First-principles data

[r²SCAN] Σ57 [1-10] symmetric tilt grain boundary on the (774) plane of body-centred cubic Nb (remark: not checked against measurements): separation work with plain, relaxed crystal surfaces as the final state = 3.74 J m-2, Griffith work of fracture of the perfect crystal on the boundary planes = 4.98 J m-2